Simulation summary

We ran r2SCAN on KIr4O8 (space group I4/m) and found that its relative change in magnetic moment per unit volumetric strain, (dM/M)/(dV/V) is 0.02 and its bulk modulus under hydrostatic loading is 142 GPa.

When ScZrCo2 (space group Fm-3m) is calculated with r2SCAN, the relative change in magnetic moment per unit volumetric strain, (dM/M)/(dV/V) is 1.66 and the bulk modulus under hydrostatic loading is 122 GPa.

When ordered Ba0.5Sr1.5Au (space group C2/m) is calculated with r2SCAN, the relative change in magnetic moment per unit volumetric strain, (dM/M)/(dV/V) is -1.05 and the bulk modulus under hydrostatic loading is 19.3 GPa.

When ScTiCoRu (space group P4mm) is calculated with r2SCAN, the relative change in magnetic moment per unit volumetric strain, (dM/M)/(dV/V) is 2.61 and the bulk modulus under hydrostatic loading is 153 GPa.

When La2FeIr3P4 (space group P-4m2) is calculated with r2SCAN, the relative change in magnetic moment per unit volumetric strain, (dM/M)/(dV/V) is 1.24 and the bulk modulus under hydrostatic loading is 158 GPa.

When CaFe2PN (space group Cmcm) is calculated with r2SCAN, the relative change in magnetic moment per unit volumetric strain, (dM/M)/(dV/V) is 1.02 and the bulk modulus under hydrostatic loading is 118 GPa.

When Ti4Co (space group I4/m) is calculated with r2SCAN, the relative change in magnetic moment per unit volumetric strain, (dM/M)/(dV/V) is 3.67 and the bulk modulus under hydrostatic loading is 122 GPa.

We ran r2SCAN on Ti3Zn2Al (space group P4/mmm) and found that its relative change in magnetic moment per unit volumetric strain, (dM/M)/(dV/V) is 1.11 and its bulk modulus under hydrostatic loading is 115 GPa.